Simulation summary

When Ge3Si2C (P3m1) is calculated with MACE-MPA-0 (machine-learned potential), the compression modulus is 84 GPa.

When PbHfO3 (orthorhombic perovskite, Pbam) is measured, the bulk modulus is 142 GPa. When cubic PbHfO3 (Pm-3m, cubic) is calculated with PBEsol+U, the compression modulus is 182 GPa.

When Pd (Fm-3m) is measured, the bulk modulus is 180.8 GPa (fcc). We ran r2SCAN on Pd and found that its compression modulus is 186 GPa.

We ran PBEsol on TaRu3 (Pm-3m, cubic) and found that its compression modulus is 307 GPa.